First-principles data

[r2SCAN] In₂Te₂S(110) surface (Cc) (remark: may be polar): surface energy = 0.4 J/m2
[r2SCAN+rVV10] InSe2 (P21/c): density = 5.84 g/cm³, energy above competing phases = 47 meV/atom, cohesive energy = 3.20 eV/atom
[HSEsol] InTeS (P2₁/c): net magnetic moment = 0.0 μB/atom
[r2SCAN] CuAu-ordered Ga₀.₅Al₀.₅As (P4̄m2): density = 4.48 g/cm³, energy above competing phases = 4 meV/atom, cohesive energy = 3.58 eV/atom